Calculated properties

With HSE06-D3(BJ)//r2SCAN+rVV10, we obtain for the reaction O-H* + SiI4 → O-SiI3* + HI (first ligand exchange) on OH-terminated amorphous SiO2 (4.1 OH nm⁻²) (lateral cell size 1.45 nm²) (remark: r2SCAN+rVV10 missed its lab check on barriers; one patch of a glass that a learned potential made) a reaction barrier with respect to the adsorbed initial state of 1.42 eV, an energy of the activated complex with the isolated reactants taken as zero of 0.27 eV, an E(TS) − E(adsorbed products) of 1.22 eV and an overall barrier height including desorption, max(E_j − E_i) over all states i and later states j of 1.42 eV.